Within r2SCAN+rVV10, Pb2GeS4 (space group P2_1/c) is found to have a bulk modulus of 28 GPa. YbMg2 (space group P63/mmc) was studied in r2SCAN, where its single-crystal elastic constant C11 equals 67.4 GPa, its single-crystal elastic constant C12 equals 19.9 GPa, its single-crystal elastic constant C13 equals 14.7 GPa, its single-crystal elastic constant C33 equals 74.5 GPa and its single-crystal elastic constant C44 equals 20.3 GPa. Within r2SCAN+rVV10, KYMgTe3 (space group Cmcm) is found to have a computed E_g^dir of 2.03 eV and a computed E_g^SOC of 1.74 eV. MgUI6 (space group P-31m) was studied in r2SCAN+rVV10, where its m_e* (∥ ab) equals 10 m_e and its electron effective mass along c equals 20 m_e. Within r2SCAN, BaSrIn6 (space group Pmm2) is found to have an average Bader charge of Ba of 1.16 e, an average Bader charge of Sr of 1.35 e and an average Bader charge of In of -0.42 e. ZrPd14Au (space group P4/mmm) was studied in r2SCAN, where its Pd–Pd nearest-neighbor distance equals 2.77 Å, its closest Zr–Pd contact distance equals 2.78 Å and its closest Pd–Au contact distance equals 2.80 Å. Within r2SCAN, ErRuGe (space group Pnma) is found to have a single-crystal elastic constant C11 of 211 GPa, a single-crystal elastic constant C12 of 88.8 GPa, a single-crystal elastic constant C13 of 90.6 GPa, a single-crystal elastic constant C22 of 211 GPa, a single-crystal elastic constant C23 of 135 GPa and a single-crystal elastic constant C33 of 199 GPa. Within r2SCAN, Sc3Mg3PdPt2 (space group P-62m) is found to have a C_abs/V of a small sphere in water (400–700 nm) of 24 μm²/μm³ and a C_abs/V of a small sphere in water (700–1350 nm) of 5.6 μm²/μm³.